{"compound": "low-density a-InGaZnO4 model with ρ = 5.53 g·cm⁻³", "system": "Ga atom (bonded to 4 O; to 5 O without the defect; 2.98 Å from the defect) at interstitial H (charge -1; as a hydroxyl; nearest metals Ga at 2.3 Å, Ga at 2.4 Å, Ga at 3.0 Å, Ga at 3.0 Å and Ga at 3.1 Å)", "method": "LAK on r2SCAN geometries", "remark": "such values missed their lab check; a learned potential made the glass; metals trap two of the electrons, and in HSE06 such forms are almost never as stable as charge +1; includes a lasting rearrangement of the glass", "quadrupole coupling C_Q of ⁷¹Ga [MHz]": -26.7}